First-principles data

| crystal | system | method | remark | log10 k_f(200 °C) in s⁻¹ | log10 k_f(300 °C) in s⁻¹ | log10 k_f(400 °C) in s⁻¹ |
|---|---|---|---|---|---|---|
| reaction Ru(PhEt)(chd)* → Ru(cyclo[CH2CHCHCHCHCH])(PhEt)* + H* on Ru(10-15) precovered with 1.2 PhEt per nm² | 1.69 nm² cell, PhEt: ethylbenzene, chd: 1,3-cyclohexadiene | harmonic transition-state theory on optB88-vdW//rev-vdW-DF2 | the same calculation in rev-vdW-DF2 missed its lab check on clean surfaces' barriers; an adsorbate's ring lies on the surface, and has nearly left its metal; may be too fast, as any rise to the separated fragments isn't counted | 9.2 | 9.9 | 10.4 |
| Mo(cyclo-CCHCHCHCHCH)* → Mo* + cyclo-CCHCHCHCHCH* on Mo(321) | - | harmonic transition-state theory on optB88-vdW//rev-vdW-DF2 | the same calculation in rev-vdW-DF2 missed its lab check on barriers; an adsorbate's ring lies on the surface, and has nearly left its metal; the barrier may be far too high, as the path may not begin at the reactant's lowest pose | -1.9 | 0.6 | 2.4 |